{"formula": "orthorhombic Ta5NbC3N3", "sg": "Amm2", "xc": "PBEsol", "heat of formation [eV atom⁻¹]": -0.81}
{"formula": "InGaS3", "sg": "R3c", "case": "(11-20) surface, 12.7 Å film", "xc": "r2SCAN", "remark": "doubtful: the cells may differ in a second way, such as a distortion that only some of them made, so their differences needn't come from the stated change", "ionization energy [eV]": 6.93}
{"formula": "HfTaO4", "sg": "P4/mmm", "case": "(101) surface, 8.6 Å film", "xc": "PW91", "E_vac − E_F [eV]": 3.24}
{"formula": "Sr2OS", "sg": "R-3m", "case": "(11-20) surface, 7.8 Å film", "xc": "PBEsol", "surface energy σ [J m⁻²]": 0.70}